Simulation summary

compound & case & method & remark & transition level ε(1+/1-) measured down from the CBM [eV] \\
\hline
N on O's site in amorphous InGaZnO4 (cooled at 3 K/ps) & at an O site originally bonded to Ga at 1.84 Å, In at 2.06 Å, In at 2.12 Å & HSE06 (relaxed in HSE06) & a learned potential made the glass; not checked against measurements, and a related check on crystals missed; the RPA puts such levels lower in energy; one site in one model & 1.03 \\